1. tetragonal C1 N1 Nb1 Ti1 (space group #119): DFT-PBE (remark: doubtful: it includes the strain energy of another functional's geometry) mixing energy relative to TiNbN₂ and TiNbC₂ in the P4/mmm structure -34.45 meV atom⁻¹